compound & case & functional & remark & binding energy (positive if bound) relative to 4 separate atoms of interstitial H 8.5 Å into the Si (Fermi level at mid-gap of Si) [eV] & binding energy (positive if bound) relative to 4 separate atoms of interstitial H 8.5 Å into the Si (Fermi level at the CBM of Si) [eV] \\
\hline
V_Si + 4 H near the Si$_3$N$_4$/Si(001) interface & in the silicon, 1.2 Å away from interface 1 & r2SCAN & one site in one model; includes a wider rearrangement of the stack; the carrier is trapped on other atoms nearby; not checked against measurements & 7.29 & 7.31 \\